ZnBeS₂, thin film exposing the (112̄0) face, ~7 Å slab cut parallel to {110} of the cubic parent structure, with O occupying the outermost S sites by DFT-LDA -> IP 6.20 eV
ZnBaSe₂ (space group P4₂/m, tetragonal) by PET-OMat-S (machine-learned potential) -> shear modulus (VRH average) 11.21 GPa, polycrystalline Young's modulus (Hill) 28.98 GPa, stiffness matrix element C11 36.88 GPa, stiffness matrix element C12 11.39 GPa, stiffness matrix element C13 17.65 GPa, stiffness matrix element C33 45.50 GPa
InBP₂ (space group R3m, rhombohedral), Ga dopant on an In site (Ga_In) (site 2 of 2), 1/8 substitution by BLYP -> density of electronic states g(E) within roughly 0.4 eV on either side of the Fermi level 0.066 states/eV per atom
Zn₄Rh₅Mg (space group P4/mmm, tetragonal) by GGA-PBEsol -> enthalpy of formation -0.37 eV/atom